DFT results

| Compound | Space group | Case | Method | Result |
|---|---|---|---|---|
| tetragonal ZnAlBO₄ | I-4, tetragonal | biaxially strained by +1.6% in the (001) plane, cell otherwise fixed | HSE06 | calculated smallest direct gap 6.103 eV |
| RhPdAg4 | Pmmm | - | N12 | formation energy 0.09 eV per atom |